Computed values

| crystal | symmetry | method | result |
|---|---|---|---|
| Pt5Cu2 | C2/c, no. 15 | r²SCAN | Pt-5d N(E_F) per eV per Pt atom 1.03; Cu-3d N(E_F) per eV per Cu atom 0.32 |
| FeAu8 | I4/mmm, no. 139 | r²SCAN | Fe-3d N(E_F) per eV per Fe atom 1.16; Au-5d N(E_F) per eV per Au atom 0.10 |
| Ni21SnB20 | Pm-3m, no. 221 | r²SCAN | Ni-3d N(E_F) per eV per Ni atom 0.72; Sn-5s N(E_F) per eV per Sn atom 0.35; Sn-5p N(E_F) per eV per Sn atom 0.026; B-2p N(E_F) per eV per B atom 0.21 |
| Nb6IrAu | Pm-3, no. 200 | r²SCAN | Nb-4d N(E_F) per eV per Nb atom 0.88; Ir-5d N(E_F) per eV per Ir atom 0.37; Au-5d N(E_F) per eV per Au atom 0.26 |
| TiTa5Mo6 | Immm, no. 71 | r²SCAN | Ti-3d N(E_F) per eV per Ti atom 1.19; Ta-5d N(E_F) per eV per Ta atom 0.46; Mo-4d N(E_F) per eV per Mo atom 0.92 |
| AgSb4Te7 | P-3m1 | r2SCAN+rVV10 | Ag-4d N(E_F) per eV per Ag atom 0.19; Sb-5s N(E_F) per eV per Sb atom 0.14; Sb-5p N(E_F) per eV per Sb atom 0.064; Te-5s N(E_F) per eV per Te atom 0.007; Te-5p N(E_F) per eV per Te atom 0.44 |
| Ba3Zn2Sn3 | Cmcm, no. 63 | r²SCAN | Ba-5d N(E_F) per eV per Ba atom 0.80; Zn-3d N(E_F) per eV per Zn atom 0.006; Sn-5s N(E_F) per eV per Sn atom 0.017; Sn-5p N(E_F) per eV per Sn atom 0.30 |
| Au12Zn6Ge | R-3, no. 148 | r²SCAN | Au-5d N(E_F) per eV per Au atom 0.072; Zn-3d N(E_F) per eV per Zn atom 0.005; Ge-4s N(E_F) per eV per Ge atom 0.080; Ge-4p N(E_F) per eV per Ge atom 0.50 |
| MnNi3Ga2 | P4/mmm | r²SCAN | Mn-3d N(E_F) per eV per Mn atom 0.24; Ni-3d N(E_F) per eV per Ni atom 0.57; Ga-4s N(E_F) per eV per Ga atom 0.049; Ga-4p N(E_F) per eV per Ga atom 0.22 |
| MgPd3H | Pm-3m | r²SCAN | Pd-4d N(E_F) per eV per Pd atom 0.65; H-1s N(E_F) per eV per H atom 0.10 |
| BaLa2CrN4 | Cmcm, no. 63 | r²SCAN | Ba-5d N(E_F) per eV per Ba atom 0.072; La-5d N(E_F) per eV per La atom 0.13; La-4f N(E_F) per eV per La atom 0.021; Cr-3d N(E_F) per eV per Cr atom 0.59; N-2p N(E_F) per eV per N atom 0.083 |
| Ca2Ni3PdSn4 | P-4m2, no. 115 | r²SCAN | Ca-3d N(E_F) per eV per Ca atom 0.36; Ni-3d N(E_F) per eV per Ni atom 0.54; Pd-4d N(E_F) per eV per Pd atom 0.27; Sn-5s N(E_F) per eV per Sn atom 0.037; Sn-5p N(E_F) per eV per Sn atom 0.45 |
| Y2CoNi3As4 | P-4m2, no. 115 | r²SCAN | Y-4d N(E_F) per eV per Y atom 0.26; Co-3d N(E_F) per eV per Co atom 0.25; Ni-3d N(E_F) per eV per Ni atom 0.25; As-4s N(E_F) per eV per As atom 0.018; As-4p N(E_F) per eV per As atom 0.16 |
| CaAg2AlS4 | I-42m, no. 121 | r²SCAN | Ag-4d N(E_F) per eV per Ag atom 0.40; Ca-3d N(E_F) per eV per Ca atom 0.038; Al-3p N(E_F) per eV per Al atom 0.042; S-3p N(E_F) per eV per S atom 0.51 |
| Cu3Au-type TiIr3 | - | r²SCAN | Ti-3d N(E_F) per eV per Ti atom 0.36; Ir-5d N(E_F) per eV per Ir atom 0.66 |
| Ti3Pd2Pt3 | Immm, no. 71 | r²SCAN | Ti-3d N(E_F) per eV per Ti atom 1.26; Pd-4d N(E_F) per eV per Pd atom 0.20; Pt-5d N(E_F) per eV per Pt atom 0.29 |
| CaRh2GaGe | I4mm, no. 107 | r²SCAN | Ca-3d N(E_F) per eV per Ca atom 0.33; Rh-4d N(E_F) per eV per Rh atom 0.35; Ga-4s N(E_F) per eV per Ga atom 0.072; Ga-4p N(E_F) per eV per Ga atom 0.29; Ge-4s N(E_F) per eV per Ge atom 0.050; Ge-4p N(E_F) per eV per Ge atom 0.34 |
| La5FeAg2 | Pbam, no. 55 | r²SCAN | La-5d N(E_F) per eV per La atom 0.90; La-4f N(E_F) per eV per La atom 0.088; Fe-3d N(E_F) per eV per Fe atom 0.31; Ag-4d N(E_F) per eV per Ag atom 0.045 |
| TiV2Co9 | P4/mmm, no. 123 | r²SCAN | Ti-3d N(E_F) per eV per Ti atom 0.14; V-3d N(E_F) per eV per V atom 0.27; Co-3d N(E_F) per eV per Co atom 0.89 |
| Fe3Rh2Ir3 | Pmmm, no. 47 | r²SCAN | Fe-3d N(E_F) per eV per Fe atom 0.67; Rh-4d N(E_F) per eV per Rh atom 0.80; Ir-5d N(E_F) per eV per Ir atom 0.93 |
| Ta5Rh | C2/m | r²SCAN | Ta-5d N(E_F) per eV per Ta atom 0.49; Rh-4d N(E_F) per eV per Rh atom 0.27 |
| Ni3Te2Se4 | C2/m, no. 12 | r²SCAN | Ni-3d N(E_F) per eV per Ni atom 0.38; Te-5s N(E_F) per eV per Te atom 0.021; Te-5p N(E_F) per eV per Te atom 0.24; Se-4p N(E_F) per eV per Se atom 0.32 |
| Pt2AuZn | R-3m | r²SCAN | Pt-5d N(E_F) per eV per Pt atom 0.55; Au-5d N(E_F) per eV per Au atom 0.088; Zn-3d N(E_F) per eV per Zn atom 0.010 |
| Y6PdSe5 | C2/m, no. 12 | r²SCAN | Y-4d N(E_F) per eV per Y atom 0.46; Pd-4d N(E_F) per eV per Pd atom 0.062; Se-4p N(E_F) per eV per Se atom 0.048 |
| Ca2Ir4ZnP3 | P-4m2 | r²SCAN | Ca-3d N(E_F) per eV per Ca atom 0.21; Ir-5d N(E_F) per eV per Ir atom 0.31; Zn-3d N(E_F) per eV per Zn atom 0.013; P-3p N(E_F) per eV per P atom 0.25 |
| Ca3MgZn | Pm-3m | r²SCAN | Ca-3d N(E_F) per eV per Ca atom 0.82; Zn-3d N(E_F) per eV per Zn atom 0.004 |
| Ag2Au2Ga | Cmcm, no. 63 | r²SCAN | Ag-4d N(E_F) per eV per Ag atom 0.064; Au-5d N(E_F) per eV per Au atom 0.090; Ga-4s N(E_F) per eV per Ga atom 0.14; Ga-4p N(E_F) per eV per Ga atom 0.49 |
| Fe14ZnSi | P4/mmm, no. 123 | r²SCAN | Fe-3d N(E_F) per eV per Fe atom 0.52; Zn-3d N(E_F) per eV per Zn atom 0.015; Si-3p N(E_F) per eV per Si atom 0.24 |
| Ho2AlSi2 | Immm | r²SCAN | Ho-5d N(E_F) per eV per Ho atom 0.69; Al-3p N(E_F) per eV per Al atom 0.15; Si-3p N(E_F) per eV per Si atom 0.19 |
| CaPd2Pt | R-3m | r²SCAN | Ca-3d N(E_F) per eV per Ca atom 0.13; Pd-4d N(E_F) per eV per Pd atom 0.74; Pt-5d N(E_F) per eV per Pt atom 0.83 |
| MgPd2Sn | P4/mmm, no. 123 | r²SCAN | Pd-4d N(E_F) per eV per Pd atom 0.18; Sn-5s N(E_F) per eV per Sn atom 0.083; Sn-5p N(E_F) per eV per Sn atom 0.43 |
| La2PdZn3 | Pmm2, no. 25 | r²SCAN | La-5d N(E_F) per eV per La atom 1.16; La-4f N(E_F) per eV per La atom 0.13; Pd-4d N(E_F) per eV per Pd atom 0.11; Zn-3d N(E_F) per eV per Zn atom 0.009 |